At the r2SCAN+rVV10 level, a-SiCN (atomic ratio Si:C:N = 74:13:13, density 2.398 g/cm³) (remark: a learned potential made the glass) shows a harmonic heat capacity (100 K) of 0.252 J/(g K), a harmonic heat capacity (150 K) of 0.425 J/(g K), a harmonic heat capacity (200 K) of 0.563 J/(g K), a harmonic heat capacity (250 K) of 0.665 J/(g K), a harmonic heat capacity (300 K) of 0.742 J/(g K) and a harmonic heat capacity (400 K) of 0.841 J/(g K).
At the r2SCAN+rVV10 level, a-TaBaAlOx (Ta:Ba:Al = 50:30:20) (remark: a learned potential made the glass) shows a mean Born charge (Al) of 2.96 e, a mean Born charge (Ba) of 2.82 e, a mean Born charge (O) of -2.17 e and a mean Born charge (Ta) of 5.14 e.
According to r2SCAN+rVV10, a-SiBaOx (Si:Ba = 64:36) (remark: a learned potential made the glass) has a harmonic heat capacity (100 K) of 0.220 J/(g K), a harmonic heat capacity (150 K) of 0.306 J/(g K), a harmonic heat capacity (200 K) of 0.373 J/(g K), a harmonic heat capacity (250 K) of 0.428 J/(g K), a harmonic heat capacity (300 K) of 0.472 J/(g K) and a harmonic heat capacity (400 K) of 0.539 J/(g K).
According to r2SCAN with HSE06's shift, a-Al-B-Si-O-N (cation ratio Al:B:Si = 38:37:25, N/(N+O) = 0.32) (remark: a learned potential made the glass) has a computed Tauc gap of 5.520 eV and a refractive index at 633 nm of 1.693.
At the r2SCAN+rVV10 level, a-AlLaBSiOx (Al:La:B:Si = 46:24:16:14) (remark: a learned potential made the glass) shows an electronic dielectric constant of 3.01 and a static dielectric constant of 11.5.
According to r2SCAN+rVV10, a-SiYLaOx (Si:Y:La = 50:29:21) (remark: a learned potential made the glass; this method failed its lab check; its conductivities tend to be low) has a Allen-Feldman thermal conductivity (600 K) of 0.784 W/(m K).
At the r2SCAN+rVV10 level, amorphous Si80Al12Ca8 oxide (remark: a learned potential made the glass) shows an electronic dielectric constant of 2.25 and a static dielectric constant of 4.69.
According to r2SCAN with HSE06's shift, a-TiLaOx (Ti:La = 67:33) (remark: a learned potential made the glass) has a computed Tauc gap of 4.293 eV and a refractive index at 633 nm of 2.261.